Simulation summary

r2SCAN run on CsSbS2 in P2_1/c, monoclinic finished: magnetic moment per atom = 0.00 μB/atom
r2SCAN run on NaYSe2 in Pmmn, orthorhombic finished: incompressibility = 42 GPa
HSE06 run on Y2Ge3O9 in P6_3/mcm, hexagonal finished: computed min. direct gap = 5.50 eV, crystallographic density Dx = 4.41 g/cc, E_compound − E_competing phases = 76 meV atom⁻¹
G₀W₀@r2SCAN (with r2SCAN's spin-orbit coupling added) run on chalcopyrite MgSiAs2 finished: computed spin-orbit-corrected G0W0 minimum direct gap = 2.08 eV, computed difference between the direct and fundamental band gaps (G0W0+SOC) = 0.00 eV
the study of adsorption in HSE06 (starting from r2SCAN's structures) run on rutile GeO2 in P4_2/mnm, tetragonal, (100) slab finished: ΔE_ads(CO) at the HSE06 level = -0.20 eV
DD-r2SCANH with spin-orbit coupling run on As16S17 in P1, triclinic finished: computed electronic band gap = 2.99 eV
r2SCAN+rVV10 run on chalcopyrite LiInTe2 in I-42d finished: elongation of the Wulff shape = 1.12, flatness of the crystal's equilibrium form = 1, dominant facet family's share of the equilibrium crystal shape (ECS) area = 45 %, weighted surface energy of the Wulff shape = 0.446 J m⁻², nanoparticle formation energy (size 5 nm) = -0.629 eV atom⁻¹, sphericity of the equilibrium crystal shape = 0.93
r2SCAN run on VNi4Zn3 in I4/mmm, tetragonal finished: max. atomic moment = 1.53 μ_B, magnetization = 0.35 T, absolute DOS spin polarization at EF = 47 %, E(lowest non-FM order) − E(FM) = 80 meV per magnetic atom